We ran TASK on near-interface oxygen vacancy in a-Y2O3/a-SiO2 (4.3 Å into the amorphous SiO2 from interface 1, at a site bonded to 2 Si) (remark: one site in one model; a metastable level in HSE06; the same calculation in HSE06 missed its lab check) and found that its E(+1/0) − E_V, with E_V of amorphous Y2O3 is 0.42 eV.